{"compound": "Cu host with O solute at T = 850 K", "method": "r2SCAN meta-GGA", "free energy of solute segregation to grain boundaries [eV]": -0.765, "solute segregation energy at the strongest trapping site [eV]": -1.21, "volume misfit of the solute atom [Å^3]": 11.5}
{"compound": "cubic HoAuSn(110) on a cubic ScPtSb(110) substrate", "method": "r²SCAN+rVV10", "work of interfacial separation [J m⁻²]": 3.14, "minimum interfacial distance [Å]": 2.76, "potential step due to the interface dipole [eV]": 0.00382}
{"compound": "P63/mmc V2AlC(0001) on Fm-3m ZrO2(110)", "method": "r²SCAN+rVV10 with HSE06 band edges", "remark": "this method failed a lab check: a barrier's change between two metals on one substrate", "electron barrier height [eV]": 0.518, "hole barrier height [eV]": 4.48}
{"compound": "P-6m2 MoC(11-20) on I-42m Zr3GeO8(101)", "method": "r²SCAN+rVV10", "minimum interfacial distance [Å]": 2.03, "potential step due to the interface dipole [eV]": 0.492}
{"compound": "I4/mmm XeF2(101) on Pn-3m Cu2O(110)", "method": "r²SCAN+rVV10", "minimum interfacial distance [Å]": 1.78}
{"compound": "Fm-3m NbN(100) on P3121 B2O3(01-11)", "method": "r²SCAN+rVV10 with HSE06 band edges", "remark": "this method failed a lab check: a barrier's change between two metals on one substrate", "electron barrier height [eV]": 2.51, "hole barrier height [eV]": 6.00}
{"compound": "tetragonal KAgO(110) on a hexagonal MoTe2(0001) substrate", "method": "r²SCAN+rVV10", "work of interfacial separation [J m⁻²]": 0.318, "minimum interfacial distance [Å]": 3.48, "potential step due to the interface dipole [eV]": -0.853}
{"compound": "2D heterostructure LaOBr/In2Se3-down", "method": "HSE06 with r²SCAN's spin-orbit shift", "computed bandgap of In2Se3-down [eV]": 1.50, "computed bandgap of LaOBr [eV]": 5.54}